crystal	space group	functional	result
Au10Zn2Bi	Fmmm	r2SCAN	interband ε2 (3 eV) 13; interband ε2 (5 eV) 4.8
Ni3Cu	R-3m	r2SCAN	interband ε2 (3 eV) 9.9; interband ε2 (5 eV) 3.8
IrInSn	F-43m	r2SCAN	interband ε2 (0.5 eV) 17; interband ε2 (0.75 eV) 30; interband ε2 (1 eV) 19; interband ε2 (1.25 eV) 9.7; interband ε2 (1.5 eV) 6.0; interband ε2 (2 eV) 7.7
BaCa4Ag5	P4/mmm	r2SCAN	interband ε2 (3 eV) 5.4; interband ε2 (5 eV) 3.1
La2MgAg	P4/mmm	r2SCAN	interband ε2 (3 eV) 9.4; interband ε2 (5 eV) 3.9
Ca2Pd3CuAs4	P-4m2	r2SCAN	interband ε2 (0.5 eV) 73; interband ε2 (0.75 eV) 53; interband ε2 (1 eV) 36; interband ε2 (1.25 eV) 24; interband ε2 (1.5 eV) 18; interband ε2 (2 eV) 7.1
CaYGa4	P6/mmm	r2SCAN	interband ε2 (3 eV) 11; interband ε2 (5 eV) 8.3
CaMg2Cu2Si2	R-3m	r2SCAN	interband ε2 (0.5 eV) 6.2; interband ε2 (0.75 eV) 2.0; interband ε2 (1 eV) 0.93; interband ε2 (1.25 eV) 4.1; interband ε2 (1.5 eV) 13; interband ε2 (2 eV) 13
Y4Pt2Zn5	P2/m	r2SCAN	interband ε2 (3 eV) 8.7; interband ε2 (5 eV) 6.7
HfTi2C3	Immm	r2SCAN	interband ε2 (0.5 eV) 32; interband ε2 (0.75 eV) 32; interband ε2 (1 eV) 26; interband ε2 (1.25 eV) 21; interband ε2 (1.5 eV) 18; interband ε2 (2 eV) 16
CaLaPdGe2	C2/m	r2SCAN	interband ε2 (0.5 eV) 26; interband ε2 (0.75 eV) 19; interband ε2 (1 eV) 19; interband ε2 (1.25 eV) 19; interband ε2 (1.5 eV) 18; interband ε2 (2 eV) 14
SrIr2Si2	P4/nmm	r2SCAN	interband ε2 (0.5 eV) 53; interband ε2 (0.75 eV) 44; interband ε2 (1 eV) 41; interband ε2 (1.25 eV) 33; interband ε2 (1.5 eV) 21; interband ε2 (2 eV) 12
ZrZn3	P6_3/mmc	r2SCAN	interband ε2 (0.5 eV) 36; interband ε2 (0.75 eV) 28; interband ε2 (1 eV) 37; interband ε2 (1.25 eV) 31; interband ε2 (1.5 eV) 22; interband ε2 (2 eV) 17
Mg2Ag3In	C2/c	r2SCAN	interband ε2 (3 eV) 7.4; interband ε2 (5 eV) 2.1
SrPd3P	Cm	r2SCAN	interband ε2 (0.5 eV) 45; interband ε2 (0.75 eV) 28; interband ε2 (1 eV) 16; interband ε2 (1.25 eV) 18; interband ε2 (1.5 eV) 15; interband ε2 (2 eV) 16
LaPd3Au2	P6/mmm	r2SCAN	interband ε2 (0.5 eV) 29; interband ε2 (0.75 eV) 27; interband ε2 (1 eV) 28; interband ε2 (1.25 eV) 32; interband ε2 (1.5 eV) 31; interband ε2 (2 eV) 20
LaNiIrGa2	I-4m2	r2SCAN	interband ε2 (0.5 eV) 53; interband ε2 (0.75 eV) 52; interband ε2 (1 eV) 32; interband ε2 (1.25 eV) 23; interband ε2 (1.5 eV) 21; interband ε2 (2 eV) 15
Ca4Pt3Cu	Pmm2	r2SCAN	interband ε2 (0.5 eV) 15; interband ε2 (0.75 eV) 11; interband ε2 (1 eV) 22; interband ε2 (1.25 eV) 22; interband ε2 (1.5 eV) 17; interband ε2 (2 eV) 16
PdCuAs	I4mm	r2SCAN	interband ε2 (0.5 eV) 25; interband ε2 (0.75 eV) 22; interband ε2 (1 eV) 25; interband ε2 (1.25 eV) 18; interband ε2 (1.5 eV) 13; interband ε2 (2 eV) 17
Ba2ZnBiAs	Cmc2_1	r²SCAN+rVV10	interband ε2 (0.5 eV) 1.9; interband ε2 (0.75 eV) 2.9; interband ε2 (1 eV) 3.4; interband ε2 (1.25 eV) 3.9; interband ε2 (1.5 eV) 4.8; interband ε2 (2 eV) 10
MgZnGa	P-6m2	r2SCAN	interband ε2 (3 eV) 16; interband ε2 (5 eV) 2.8
Pd5Al2	Ibam	r2SCAN	interband ε2 (3 eV) 11; interband ε2 (5 eV) 5.1
Tb3Rh3Ga8	Immm	r2SCAN	interband ε2 (3 eV) 17; interband ε2 (5 eV) 9.2
Mg2Ni2Zn	Immm	r2SCAN	interband ε2 (3 eV) 15; interband ε2 (5 eV) 4.3